With HSE, we obtain for the N_O defect near the Al2O3-on-GaN(0001) interface (4.6 Å into amorphous Al2O3 from interface 2 (N face, (000-1), of GaN), site bonded to 3 Al) (remark: one site in one model; this method missed its lab check) an isotropic N-14 hyperfine coupling constant of the atom with the largest spin density, charge state +1 of 20.4 MHz. Calculations on the Ga_Al defect near the Al2O3-on-Al0.25Ga0.75N(0001) interface (1.2 Å inside the a-Al2O3 layer, measured from interface 2 with the N-face (000-1) of Al0.25Ga0.75N, site bonded to 1 N atoms and 4 O atoms) with HSE (remark: one site in one model; this method missed its lab check) yield an isotropic N-14 hyperfine coupling constant of the atom with the largest spin density, charge state +1 of 29.9 MHz. Calculations on a V_O+NH defect near the interface of monoclinic-phase HfO2(001) on amorphous SiO2 (2.0 Å into the a-SiO2 from interface 1) with HSE (remark: one site in one model; this method missed its lab check) yield an isotropic N-14 hyperfine coupling constant of the atom with the largest spin density, charge state +1 of 30.1 MHz. Calculations on interstitial H near the interface of Si3N4 with GaN of either polarity (interface 1: amorphous Si3N4 on the (0001) Ga-terminated face of GaN, site 2.7 Å into the Si3N4, bonded to 1 N at q = +2, to 1 Si at q = -1) with HSE (remark: one site in one model; the defect moves or rebonds away from this site; this method missed its lab check) yield an isotropic N-14 hyperfine coupling constant of the atom with the largest spin density, charge state +2 of 26.6 MHz.